Computed values

At the r2SCAN level, Cd incorporated on the Sn sublattice (CdSn) in ilmenite-type ZnSnO3 [R-3] (site fraction 1/8) shows a substitution energy of 5.0 eV.
At the PET-OMat-S (machine-learned potential) level, the LaYGa2 (110) surface [P4/mmm] (t_film = 20.5 Å) shows a surface energy of 0.9 J/m2.
At the HSE06 level, C substituting for N (site 2 of 3) in YWN3 [Pm] (1 in 21) shows a calculated widest gap near the Fermi level of 1.541 eV, a calculated gap between filled and empty levels of 1.541 eV, a net spin moment of the cell of 1 μB and a largest spin moment on one atom of 0.366 μB.
At the r2SCAN level, the Pb2CdSeTe2 (110) surface [C2/m] (t_film = 12.5 Å) shows an electron affinity of 3.7 eV.
According to r2SCAN, Co substituting for Mg in Mg3N2 [Ia-3] (1 in 24) has a substitution energy of 2.3 eV.
According to HSE06, ScRhSi3 [Cmmm] has a calculated band gap of 0.0 eV.
At the HSE06 level, Sb incorporated on the Te sublattice (SbTe) (next to 1 Cd and 3 Zn) in Cd3HgZn2Te6 [Pm] (site fraction 1/12) (remark: doubtful: it includes the strain energy of another functional's geometry) shows a substitution energy of 1.9 eV.
At the r2SCAN level, IrPtGe [F-43m] shows a lattice constant a of 5.767 Å.